Simulation summary

Compound  Case  Theory  Remark  Nuclear quadrupole coupling constant C_Q of ¹⁷O [MHz]
amorphous InGaZnO4 of low density (5.53 g/cm³)  O atom (bonded to 2 In, 1 Ga and 1 Zn; 3.90 Å from the defect) at an O vacancy (charge +2; the missing O was bonded to 2 Ga and 1 Zn; nearest metals Ga at 1.8 Å, Zn at 2.0 Å, Ga at 2.1 Å, Ga at 3.3 Å and Ga at 3.7 Å)  LAK on r2SCAN geometries  such values missed their lab check; a learned potential made the glass  1.93